Relaxed structures from a DFT study of the gas-phase oxidative addition Mo(CH2CHCHCH2)2 + HI → MoH(CH2CHCHCH2)2I

They can include metastable forms and fragments. Learned potentials proposed many of the starting structures.

A free molecule (8 C, 13 H, 1 I and 1 Mo atoms, singlet), relaxed in ωB97X-D3(BJ):
23
pbc="F F F"
Mo 0.313 -0.078 0.425
C -0.776 -1.122 2.047
H -0.564 -2.179 1.85
H -0.631 -0.826 3.087
C -1.765 -0.443 1.286
H -2.358 0.364 1.722
C -1.832 -0.653 -0.106
H -2.492 -0.018 -0.7
C -0.893 -1.514 -0.738
H -0.623 -2.465 -0.26
H -0.891 -1.55 -1.83
C 1.664 -0.29 -1.361
H 2.399 -1.099 -1.299
H 1.064 -0.288 -2.274
C 2.008 0.938 -0.733
H 2.971 1.088 -0.244
C 0.971 1.868 -0.531
H 1.147 2.768 0.063
C -0.325 1.496 -1.021
H -1.16 2.149 -0.753
H -0.401 1.07 -2.027
H -0.174 1.279 1.254
I 2.348 -0.495 2.143
